monoclinic IPdSr2 (space group P21/m, monoclinic) by PBEsol → average distance from the Pd site to its 9 nearest neighbors 3.095 Å